Calculated properties

PBE run on ScCrHfO5 (scandium chromium hafnium oxide) (Cmc21) finished: largest atomic moment = 2.34 μB, magnetisation = 0.00 T, lead of parallel spins over the best other order = 0.0 meV per magnetic atom
r2SCAN run on YMgNi4 (F-43m) finished: density = 6.90 g/cm³, energy above competing phases = -41 meV/atom, cohesive energy = 4.41 eV/atom, states at Fermi level = 0.60 per eV per atom